- ZrSHBr, neutral Br-site vacancy in a sheet, supercell size: 48 atoms: hybrid DFT (HSE06) (remark: doubtful) electron affinity 5.26 eV
- Li$_{4}$HfTi$_{3}$Rh$_{4}$Pb$_{4}$ (P-43m): DFT-PBEsol average volume per atom 16.0 Å³ per atom
- Cd$_{4}$Se$_{3}$S (P-43m): DFT-PBEsol calculated density 5.456 g cm⁻³, ⟨d$_{NN}$⟩ 2.577 Å, a 6.025 Å, mean bond length at the S site for 4-fold coordination 2.545 Å, mean bond length at the Se site for 4-fold coordination 2.631 Å
- Ca$_{2}$AgAuAs$_{2}$ (P-6m2): DFT (r2SCAN) density of states within about 0.2 eV of the Fermi energy 0.022 states/eV per atom
- Sc$_{5}$Ni$_{2}$Sn (Fmmm), neutral Sc-site vacancy (3-fold site), 32-atom cell, μ$_{i}$ = μ$_{i}$(pure element): hybrid DFT (HSE06) (remark: doubtful: it includes the strain energy of another functional's geometry) energy of formation 1.88 eV
- ScIn$_{5}$N$_{6}$ (P31m), C substitutional on N (site 2 of 3), site fraction 1/18: DFT (r2SCAN) substitution energy 3.46 eV
- Fe$_{3}$B (Pnma), (010) surface, film thickness 6.5 Å: DFT (r2SCAN) work function 3.74 eV
- wurtzite-derived Zn$_{2}$PN$_{3}$, Se substitutional on N (next to 1 P), site fraction 1/18: MS-B86bl total magnetization of the cell 0.999 μB, highest spin moment of any atom 0.181 μB
- Sr2NiF6 (P-3m1): LDA+U (remark: doubtful) conduction-band effective mass 4.52 m0
- Rb2KRhF6 (Fm-3m), (110) surface, 6.3 Å film: DFT-PBEsol computed energy gap 2.00 eV
- hexagonal FeNiGe: PBEsol+DMFT (remark: not the ground state) largest screened d-shell local moment in the paramagnetic phase 1.768 μB, instantaneous d-shell moment (maximum over sites) 2.305 μB, quasiparticle mass enhancement 1/Z 3.649
- MnIr$_{3}$ (Pm-3m): DFT (r2SCAN) density of states within about 0.2 eV of the Fermi energy 1.082 states/eV per atom, average Fermi velocity 3.509 10⁵ m/s, spin polarization near E$_{F}$ 64.47 %, highest spin moment of any atom 3.300 μB